First-principles data

crystal & case & theory & remark & Br rise (t = 221.01 fs) [Å] \\
\hline
(110) surface of copper, initially bare, with 8.4 bromine atoms added per square nanometer & recoil ejection of Br from the surface, PKA: Br with 5 Br–Cu bonds to the surface, depth from topmost atom: 0.16 Å, E$_{PKA}$ = 3.157 eV, direction: outward normal, cell: 0.72 nm², temperature: 0 K, one trajectory & r2SCAN molecular dynamics & may be off, as the trajectory didn't conserve energy well & 3.54 \\